With r2SCAN meta-GGA, we obtain for Ca3Sn13 (Amm2) a per-atom electron population of the occupied Sn(5s) states of 1.7, a DOS-weighted average of E − EF over occupied Sn 5s states of -6.77 eV, a per-atom electron population of the occupied Sn(5p) states of 2.6 and a DOS-weighted average of E − EF over occupied Sn 5p states of -2.99 eV.